Calculated properties

When ordered NiHf0.5Zr0.5S3 in I4_1md is calculated with r2SCAN+rVV10, the density is 4.90 g/cm³, the energy above competing phases is 92 meV/atom and the cohesive energy is 5.29 eV/atom.
When BaMg2Te3 in Cc is calculated with DFT-r2SCAN, the density is 4.34 g/cm³, the energy above competing phases is 36 meV/atom and the cohesive energy is 3.42 eV/atom.
When TiSn2As4 in C2/m is calculated with r2SCAN+rVV10, the density is 6.31 g/cm³, the energy above competing phases is 53 meV/atom, the cohesive energy is 3.76 eV/atom and the states at Fermi level is 0.41 per eV per atom.
When ReSi18N30H11 in P1 is calculated with DFT-r2SCAN, the density is 3.05 g/cm³, the energy above competing phases is 74 meV/atom and the cohesive energy is 5.28 eV/atom.